Relaxed structures from a DFT study of P on As's site at the As core of the 30° Shockley partial in GaAs (F-43m)

They can include metastable forms and reference structures, such as a clean host or a free molecule. Learned potentials proposed many of the starting structures, and made any amorphous part.

The defect in the dipole's cell (As287Ga288P, charge -2), relaxed in r2SCAN:
576
Lattice="21.4436 -19.6645 0.9696 20.3312 19.6645 -0.8532 0 0 16.0337" pbc="T T T"
As 12.492 9.401 -0.358
Ga 28.736 10.246 -0.285
As 17.191 6.125 -0.183
As 24.155 6.128 -0.152
Ga 19.511 6.938 -0.151
Ga 26.461 6.949 -0.205
As 19.487 9.392 -0.162
As 26.436 9.4 -0.208
Ga 14.825 10.211 -0.232
Ga 21.805 10.209 -0.155
As 14.851 12.673 -0.204
Ga 17.251 3.67 -0.12
Ga 24.218 3.675 -0.099
As 21.807 12.662 -0.118
Ga 17.183 13.485 -0.13
Ga 24.12 13.482 -0.143
As 24.144 15.933 -0.063
Ga 15.199 0.39 0.039
As 17.242 15.941 -0.044
Ga 19.573 16.775 -0.015
As 12.954 -0.484 0.126
Ga 26.856 -2.859 0.237
Ga 12.927 -2.954 0.279
As 29.293 -6.938 0.405
As 31.639 -3.584 0.396
Ga 10.737 -6.226 0.455
Ga 31.621 -6.067 0.497
P 10.752 -3.89 0.463
As 8.408 -6.986 0.601
Ga 6.116 -2.901 0.744
Ga 33.997 -2.805 0.862
As 6.156 -0.437 0.946
Ga 3.915 0.426 0.991
As 41.186 -0.425 1.102
Ga 38.91 0.414 1.162
As 4.225 2.874 1.225
As 34.158 -0.362 1.28
Ga 6.601 3.65 1.32
As 6.643 6.12 1.395
Ga 34.487 3.752 1.507
As 34.525 6.193 1.536
Ga 8.985 6.917 1.569
Ga 11.326 10.25 1.62
As 11.428 2.79 1.697
As 32.186 2.999 1.675
As 13.688 6.121 1.724
Ga 29.908 7.002 1.671
As 29.895 9.438 1.693
As 9.593 -0.651 1.825
Ga 13.74 3.658 1.802
Ga 27.676 3.683 1.85
As 27.621 6.138 1.791
Ga 16.012 6.94 1.806
As 15.998 9.398 1.786
As 22.965 9.393 1.844
Ga 18.323 10.211 1.84
Ga 25.276 10.212 1.806
As 25.271 12.659 1.84
As 18.438 2.855 1.906
As 25.38 2.857 1.91
Ga 20.745 3.672 1.917
As 20.682 6.125 1.861
Ga 22.993 6.941 1.853
As 18.336 12.667 1.876
Ga 20.657 13.487 1.897
As 23.217 -0.42 2.049
As 30.038 -0.406 1.954
Ga 18.6 0.405 2.048
Ga 25.515 0.404 2.01
As 20.701 15.94 1.98
Ga 23.018 16.775 1.965
As 16.321 -0.424 2.074
Ga 11.784 0.368 2.08
As 18.723 -16.787 2.213
Ga 21.04 -15.959 2.186
As 21.041 -3.686 2.189
Ga 16.408 -2.876 2.192
Ga 23.352 -2.872 2.192
As 21.105 -13.502 2.257
Ga 16.499 -12.668 2.312
Ga 23.429 -12.687 2.273
As 16.503 -10.219 2.333
As 23.45 -10.229 2.296
Ga 18.812 -9.406 2.291
Ga 25.777 -9.422 2.347
As 18.79 -6.954 2.271
As 25.767 -6.962 2.313
Ga 14.168 -6.168 2.335
Ga 21.1 -6.14 2.257
As 14.122 -3.722 2.272
As 28.048 -3.679 2.286
Ga 30.368 -2.82 2.322
Ga 11.885 -9.452 2.437
As 11.881 -7.024 2.442
Ga 28.091 -6.137 2.382
Ga 9.619 -3.059 2.378
Ga 32.165 0.658 2.377
As 30.448 -10.266 2.49
As 32.79 -6.936 2.537
Ga 7.245 -6.183 2.624
As 7.279 -3.747 2.687
Ga 35.131 -6.151 2.759
As 35.185 -3.692 2.845
Ga 37.542 -2.89 2.942
Ga 7.499 0.335 2.91
As 2.78 -0.426 2.971
Ga 0.515 0.419 3.031
As 37.778 -0.436 3.154
Ga 35.499 0.368 3.249
As 7.816 2.783 3.309
As 35.612 2.858 3.463
Ga 10.188 3.564 3.642
As 10.166 6.059 3.6
Ga 33.377 7.005 3.561
Ga 31.082 3.854 3.691
As 31.049 6.269 3.68
Ga 12.49 6.925 3.702
As 12.493 9.403 3.651
Ga 28.737 10.236 3.719
As 14.942 2.85 3.844
As 28.839 2.866 3.842
As 17.194 6.128 3.825
Ga 26.463 6.954 3.801
As 19.491 9.395 3.845
As 26.434 9.402 3.799
Ga 14.824 10.219 3.778
As 14.845 12.683 3.808
As 21.914 2.854 3.934
Ga 17.253 3.673 3.89
Ga 24.215 3.673 3.909
As 24.158 6.127 3.855
Ga 19.512 6.941 3.858
Ga 21.808 10.213 3.852
As 21.816 12.667 3.887
Ga 17.178 13.489 3.885
Ga 24.13 13.492 3.86
As 24.177 15.941 3.928
Ga 15.131 0.4 4.044
Ga 22.052 0.401 4.044
Ga 28.909 0.384 3.98
As 17.231 15.945 3.978
Ga 19.562 16.775 4.002
As 12.863 -0.441 4.132
As 19.759 -0.416 4.066
As 26.625 -0.421 4.058
As 22.18 -16.785 4.182
Ga 17.575 -15.963 4.236
Ga 24.52 -15.961 4.205
As 17.567 -3.687 4.209
As 24.528 -3.693 4.222
Ga 19.867 -2.868 4.18
As 17.638 -13.504 4.301
As 24.586 -13.503 4.279
Ga 19.951 -12.685 4.27
As 19.965 -10.227 4.294
Ga 15.347 -9.406 4.349
Ga 22.283 -9.413 4.296
As 15.326 -6.96 4.338
As 22.265 -6.957 4.273
Ga 17.627 -6.138 4.275
Ga 24.585 -6.147 4.3
Ga 12.956 -2.898 4.264
Ga 26.845 -2.866 4.254
Ga 26.929 -12.712 4.36
As 13.044 -10.225 4.435
As 26.954 -10.241 4.364
As 29.296 -6.938 4.412
Ga 10.719 -6.204 4.444
As 10.696 -3.778 4.433
As 31.655 -3.584 4.401
Ga 29.286 -9.416 4.468
Ga 31.626 -6.069 4.503
As 8.402 -6.991 4.604
Ga 6.157 -2.871 4.731
Ga 34.036 -2.844 4.857
As 6.267 -0.422 4.91
Ga 32.25 0.654 4.861
Ga 3.999 0.405 4.95
As 41.143 -0.424 5.141
Ga 38.859 0.413 5.21
As 4.244 2.861 5.222
As 34.37 -0.43 5.279
Ga 6.627 3.611 5.319
As 6.655 6.095 5.393
Ga 34.507 3.759 5.486
As 34.532 6.2 5.544
As 32.224 2.979 5.639
Ga 8.992 6.91 5.57
Ga 11.326 10.25 5.628
As 9.438 -0.577 5.685
As 11.421 2.78 5.715
As 13.687 6.121 5.732
Ga 29.902 7.018 5.711
As 29.891 9.453 5.716
Ga 13.725 3.656 5.812
Ga 27.667 3.69 5.829
As 27.617 6.145 5.8
Ga 16.011 6.941 5.813
As 16.001 9.4 5.792
Ga 18.326 10.211 5.847
Ga 25.275 10.216 5.814
As 25.273 12.663 5.847
As 30.238 -0.349 5.948
As 18.435 2.858 5.917
As 25.373 2.858 5.92
Ga 20.743 3.672 5.928
As 20.682 6.126 5.869
Ga 22.994 6.942 5.859
As 22.965 9.394 5.852
As 18.344 12.667 5.882
Ga 20.665 13.489 5.901
Ga 25.478 0.404 6.047
As 20.721 15.942 5.98
Ga 23.043 16.779 5.958
As 16.291 -0.416 6.071
As 23.189 -0.422 6.075
Ga 11.609 0.326 6.109
Ga 18.579 0.406 6.051
As 18.713 -16.787 6.226
Ga 21.033 -15.96 6.197
As 21.033 -3.686 6.202
Ga 16.396 -2.867 6.205
Ga 23.344 -2.873 6.204
As 21.103 -13.502 6.267
Ga 16.504 -12.662 6.32
Ga 23.428 -12.684 6.283
As 16.502 -10.214 6.346
As 23.452 -10.226 6.303
Ga 18.811 -9.402 6.303
As 18.785 -6.95 6.285
As 25.776 -6.954 6.318
Ga 14.155 -6.142 6.34
Ga 21.096 -6.139 6.27
As 14.108 -3.694 6.282
As 28.072 -3.66 6.29
Ga 30.397 -2.783 6.32
Ga 25.781 -9.416 6.353
As 11.863 -6.989 6.447
Ga 28.103 -6.124 6.388
Ga 9.541 -2.863 6.444
As 30.45 -10.27 6.495
Ga 11.877 -9.423 6.451
As 32.787 -6.935 6.548
Ga 7.245 -6.168 6.629
As 7.261 -3.736 6.702
Ga 35.127 -6.148 6.779
As 35.172 -3.688 6.881
As 2.837 -0.422 6.944
Ga 37.525 -2.878 6.963
Ga 7.61 0.317 6.997
Ga 0.565 0.416 7.018
As 37.698 -0.417 7.21
Ga 35.406 0.447 7.338
As 7.809 2.791 7.342
As 35.596 2.906 7.482
Ga 10.171 3.577 7.64
As 10.168 6.069 7.61
Ga 33.371 7.002 7.569
Ga 31.082 3.736 7.676
As 31.069 6.188 7.678
Ga 12.49 6.93 7.709
As 12.496 9.407 7.659
Ga 28.729 10.257 7.728
As 28.811 2.889 7.84
As 17.192 6.13 7.834
Ga 26.458 6.952 7.812
As 26.432 9.403 7.808
Ga 14.829 10.216 7.785
As 14.855 12.677 7.814
Ga 28.995 0.443 7.912
As 14.933 2.851 7.852
As 21.911 2.853 7.945
Ga 17.244 3.674 7.899
Ga 24.215 3.676 7.919
As 24.153 6.128 7.866
Ga 19.511 6.941 7.866
As 19.491 9.396 7.855
Ga 21.808 10.214 7.861
As 21.816 12.668 7.897
Ga 17.188 13.489 7.888
Ga 24.13 13.495 7.866
As 24.169 15.945 7.943
As 26.696 -0.409 8.033
As 17.253 15.944 7.975
Ga 19.587 16.775 8.004
As 12.83 -0.426 8.135
As 19.722 -0.415 8.082
Ga 15.1 0.399 8.051
Ga 22.02 0.4 8.063
As 22.194 -16.786 8.182
Ga 24.532 -15.965 8.198
As 17.553 -3.682 8.224
As 24.537 -3.687 8.226
Ga 19.855 -2.867 8.193
Ga 17.578 -15.958 8.251
As 17.639 -13.5 8.312
As 24.593 -13.506 8.281
Ga 19.952 -12.683 8.28
As 19.969 -10.226 8.302
Ga 22.287 -9.411 8.304
As 15.308 -6.951 8.346
As 22.271 -6.955 8.279
Ga 17.613 -6.134 8.286
Ga 24.592 -6.143 8.305
Ga 12.929 -2.873 8.279
Ga 26.856 -2.858 8.254
Ga 26.935 -12.714 8.351
As 13.029 -10.215 8.448
As 26.956 -10.243 8.366
Ga 15.336 -9.4 8.358
As 29.294 -6.94 8.421
As 10.664 -3.734 8.448
As 31.64 -3.585 8.412
Ga 29.287 -9.418 8.472
Ga 10.703 -6.159 8.451
Ga 31.621 -6.069 8.514
As 8.396 -6.975 8.611
Ga 6.146 -2.87 8.743
Ga 33.997 -2.806 8.88
As 6.259 -0.416 8.932
Ga 3.996 0.412 8.96
As 41.206 -0.426 9.134
Ga 38.924 0.411 9.188
As 4.24 2.87 9.228
As 34.157 -0.363 9.299
Ga 6.612 3.65 9.312
As 6.648 6.122 9.401
Ga 34.487 3.753 9.525
As 34.525 6.195 9.554
Ga 8.991 6.918 9.576
Ga 11.328 10.251 9.636
As 11.412 2.789 9.718
As 32.187 3 9.692
As 13.685 6.123 9.741
Ga 29.908 7.012 9.687
As 29.89 9.451 9.707
As 9.428 -0.558 9.8
Ga 13.716 3.658 9.818
As 27.622 6.143 9.807
Ga 16.009 6.941 9.823
As 16 9.401 9.803
Ga 25.273 10.214 9.822
As 18.425 2.855 9.925
As 25.38 2.859 9.927
Ga 20.736 3.669 9.936
Ga 27.677 3.686 9.866
As 20.678 6.123 9.879
Ga 22.989 6.94 9.87
As 22.963 9.392 9.861
Ga 18.326 10.214 9.856
As 18.344 12.671 9.893
As 25.269 12.662 9.856
Ga 20.667 13.492 9.912
As 30.039 -0.407 9.97
Ga 25.515 0.405 10.025
As 20.724 15.947 9.998
Ga 23.05 16.781 9.977
As 16.238 -0.413 10.1
As 23.217 -0.421 10.063
Ga 11.601 0.342 10.128
Ga 18.54 0.403 10.071
As 18.729 -16.789 10.229
Ga 21.046 -15.962 10.2
As 21.038 -3.686 10.205
Ga 16.377 -2.863 10.22
Ga 23.349 -2.873 10.208
As 21.11 -13.505 10.273
Ga 16.499 -12.665 10.329
Ga 23.434 -12.69 10.287
As 16.502 -10.216 10.348
As 23.453 -10.231 10.31
Ga 18.811 -9.404 10.308
As 18.788 -6.952 10.286
As 25.769 -6.963 10.325
Ga 21.099 -6.139 10.274
As 14.083 -3.684 10.297
As 28.049 -3.68 10.301
Ga 30.369 -2.82 10.337
Ga 25.78 -9.423 10.356
Ga 14.14 -6.132 10.354
Ga 28.093 -6.138 10.397
Ga 32.165 0.659 10.393
As 30.451 -10.264 10.505
Ga 11.865 -9.392 10.463
As 11.836 -6.945 10.469
Ga 9.526 -2.85 10.48
As 32.792 -6.934 10.554
Ga 7.241 -6.175 10.639
As 7.259 -3.745 10.709
Ga 35.134 -6.149 10.776
As 35.189 -3.691 10.862
Ga 37.547 -2.89 10.958
As 2.866 -0.418 10.979
Ga 0.576 0.413 11.05
Ga 7.566 0.377 10.97
As 37.78 -0.437 11.172
Ga 35.501 0.367 11.266
As 7.78 2.829 11.341
As 35.615 2.856 11.477
Ga 10.152 3.58 11.634
As 10.163 6.071 11.621
Ga 33.374 7.014 11.571
Ga 31.082 3.856 11.706
As 31.049 6.271 11.694
Ga 12.488 6.926 11.718
As 12.494 9.405 11.669
Ga 28.738 10.238 11.736
As 17.186 6.122 11.843
Ga 26.463 6.956 11.817
As 26.433 9.405 11.816
Ga 14.825 10.219 11.795
As 14.847 12.684 11.825
As 14.92 2.845 11.861
As 21.913 2.852 11.949
As 28.84 2.867 11.857
Ga 17.239 3.665 11.91
Ga 24.214 3.673 11.925
As 24.158 6.127 11.871
Ga 19.507 6.937 11.876
As 19.489 9.393 11.863
Ga 21.807 10.213 11.87
As 21.818 12.668 11.906
Ga 17.181 13.49 11.9
Ga 24.134 13.493 11.878
Ga 28.91 0.385 11.994
As 17.238 15.946 11.994
As 24.185 15.947 11.962
Ga 19.571 16.776 12.015
As 19.751 -0.418 12.066
As 26.627 -0.421 12.071
Ga 15.042 0.394 12.099
Ga 22.047 0.4 12.052
As 22.193 -16.787 12.195
Ga 24.53 -15.966 12.206
As 17.559 -3.687 12.223
As 24.531 -3.695 12.235
Ga 19.861 -2.87 12.196
As 12.735 -0.437 12.203
Ga 17.579 -15.965 12.25
As 17.642 -13.506 12.315
As 24.592 -13.506 12.293
Ga 19.954 -12.687 12.284
As 19.969 -10.23 12.307
Ga 22.286 -9.415 12.31
As 15.32 -6.956 12.34
As 22.268 -6.96 12.286
Ga 24.588 -6.15 12.314
Ga 17.623 -6.137 12.287
Ga 12.922 -2.882 12.313
Ga 26.846 -2.867 12.269
Ga 26.929 -12.7 12.361
As 13.037 -10.211 12.439
As 26.954 -10.233 12.376
Ga 15.344 -9.401 12.36
As 29.297 -6.937 12.428
As 31.655 -3.583 12.417
Ga 29.287 -9.413 12.481
Ga 10.677 -6.124 12.496
Ga 31.627 -6.068 12.519
As 10.626 -3.668 12.526
As 8.389 -6.987 12.624
Ga 6.178 -2.9 12.761
Ga 34.036 -2.844 12.872
As 6.348 -0.439 12.938
Ga 32.247 0.655 12.876
Ga 4.057 0.412 12.992
As 41.163 -0.423 13.146
Ga 38.873 0.413 13.22
As 4.245 2.873 13.241
As 34.367 -0.43 13.294
Ga 6.6 3.678 13.322
As 6.645 6.14 13.412
Ga 34.508 3.757 13.496
As 34.534 6.197 13.548
Ga 8.989 6.923 13.586
Ga 11.327 10.253 13.645
As 11.375 2.771 13.737
As 32.225 2.98 13.654
Ga 29.903 7.015 13.727
As 29.891 9.449 13.731
Ga 13.709 3.633 13.831
Ga 27.668 3.689 13.844
As 13.673 6.104 13.753
As 27.617 6.144 13.815
Ga 16.002 6.929 13.831
As 15.995 9.391 13.809
Ga 25.272 10.205 13.833
As 18.435 2.853 13.93
As 25.374 2.857 13.935
Ga 20.744 3.669 13.943
As 20.681 6.122 13.885
Ga 22.992 6.938 13.876
As 22.962 9.389 13.869
Ga 18.322 10.206 13.864
As 18.341 12.663 13.899
As 25.261 12.652 13.871
Ga 20.663 13.486 13.918
As 30.237 -0.349 13.964
As 20.715 15.942 14
Ga 23.036 16.779 13.981
As 16.306 -0.427 14.067
As 23.193 -0.424 14.082
Ga 18.591 0.402 14.054
Ga 25.48 0.403 14.059
As 18.718 -16.787 14.241
Ga 21.04 -15.961 14.21
As 21.038 -3.689 14.212
Ga 16.395 -2.877 14.225
Ga 23.348 -2.875 14.217
As 21.106 -13.504 14.282
Ga 16.505 -12.665 14.331
Ga 23.431 -12.686 14.296
As 23.453 -10.227 14.319
Ga 18.814 -9.405 14.314
As 18.789 -6.954 14.293
As 25.776 -6.954 14.335
Ga 21.099 -6.142 14.282
As 14.104 -3.714 14.298
As 28.072 -3.66 14.306
Ga 30.397 -2.783 14.336
Ga 11.613 0.356 14.273
As 16.505 -10.217 14.353
Ga 25.782 -9.416 14.369
As 11.863 -6.989 14.45
Ga 14.161 -6.159 14.351
Ga 28.104 -6.124 14.404
As 30.45 -10.261 14.515
Ga 11.875 -9.427 14.459
As 32.788 -6.933 14.565
Ga 7.235 -6.204 14.657
Ga 9.561 -3.028 14.68
Ga 35.128 -6.148 14.795
As 7.244 -3.771 14.753
As 35.171 -3.688 14.896
Ga 37.523 -2.877 14.976
As 2.847 -0.419 14.964
Ga 0.568 0.417 15.029
Ga 7.343 0.4 15.038
As 37.696 -0.416 15.215
As 9.526 -0.634 15.311
Ga 35.404 0.449 15.349
As 7.758 2.832 15.345
As 35.595 2.907 15.496
As 10.154 6.07 15.631
Ga 33.376 6.987 15.575
Ga 10.151 3.581 15.666
Ga 31.082 3.732 15.692
As 31.069 6.182 15.693
Ga 12.485 6.923 15.729
Ga 28.993 0.442 15.929
As 14.941 2.836 15.867
As 28.81 2.887 15.856
As 26.694 -0.41 16.049
As 21.916 2.852 15.959
As 19.745 -0.419 16.083
Ga 22.036 0.399 16.071
As 22.19 -16.786 16.203
Ga 24.526 -15.963 16.219
As 17.57 -3.694 16.23
As 24.538 -3.687 16.242
Ga 19.869 -2.87 16.204
Ga 17.578 -15.957 16.265
As 17.638 -13.499 16.326
As 24.589 -13.504 16.301
Ga 19.952 -12.683 16.294
As 19.969 -10.226 16.317
Ga 22.287 -9.412 16.32
As 22.271 -6.956 16.295
Ga 17.624 -6.145 16.297
Ga 24.592 -6.144 16.322
Ga 26.927 -12.704 16.38
As 13.038 -10.236 16.445
As 26.952 -10.236 16.39
Ga 15.344 -9.415 16.369
As 15.322 -6.968 16.352
Ga 29.285 -9.414 16.492
